Calculated properties

Compound, Symmetry, System, Theory, Remark, Theoretical band gap [eV], experimental value
α-ThSi2-type LaGe2, -, under uniaxial strain of +0.5% in the [001] direction, LDA+SOC, -, 0.0, "unstrained LaGe2 (ThSi2 type (tI12), I41/amd): band gap 0 eV (a metal, no gap)"
CrRu3, Pm-3m, -, LDA, -, 0.0, -
LiFeBr4, Cmmm, -, WC, doubtful: the gap is so narrow that the bands may be crossed or inverted, 0.1, -
VIrPb, F-43m, -, PBEsol+DMFT, -, 0.3, -
W4V2CN, P-3m1, -, PBEsol, -, 0.0, -
Zn2TiSnO6, R3, lattice fixed to that of Zn2HfSnO6, evGW0@r²SCAN, -, 4.5, -
Sc4TiVNi6, C2/m, on the lattice of Sc4TiVPd6, PBEsol, -, 0.0, -
WMoO6, R3m, -, PBEsol, -, 1.8, -
smithsonite (ZnCO3), R-3c, -1% biaxial strain in the (11-20) plane, mBJ, -, 6.1, -
IrRu, R-3m, -, HISS+SOC, -, 0.0, -
B11 TiCu, -, +1.5% (110) biaxial strain, r²SCAN+D3(BJ), -, 0.0, -
AlIrF6, R-3, -, HSE06, -, 4.5, -